crystal  symmetry  system  functional  remark  result
InAl2P2Sb  I-4m2  -  SCAN  -  orientationally averaged effective hole mass (harmonic average) 0.234 mₑ
LiKS  P4/nmm  -  DFT-PBEsol  -  cell volume per atom 21 Å³ per atom
Ga2Sb  P63/mmc  -  DFT-PBEsol  -  formation energy from the elements 0.0 eV/atom
HgCd2SeTe2  Cm  -  DFT-PBEsol  without LO-TO splitting  highest optical phonon frequency at Γ 176 1/cm
CaMg2BN3  P63/mmc  biaxial ε∥ = -1.5%, (0001) plane  DFT-PBEsol  -  cell volume per atom 14 Å³ per atom
CdCu2SiSTe2Se  Cm  -  DFT-PBEsol  -  Hill-averaged shear modulus GH 24.07 GPa; VRH Young's modulus 64.13 GPa; highest phonon frequency at q = 0 for the cell used in the calculation 428.2 1/cm; formation energy referenced to the Cm phases of Cu2CdSiSTe3 and Cu2CdSiSSe3 17.41 meV per atom; Poisson's ratio (Voigt–Reuss–Hill average) 0.332; longitudinal acoustic velocity (polycrystalline average) 4.145 km s⁻¹
W3VSi2C6  P3m1  at 5 GPa  DFT-r2SCAN  without LO-TO splitting  highest optical phonon frequency at Γ 796 1/cm
BiInScO2  I4mm  +2.4% (001) biaxial strain, out-of-plane dimension fixed  DFT-r2SCAN  -  min. optical phonon freq. at Γ (imag. as negative) -42.95 1/cm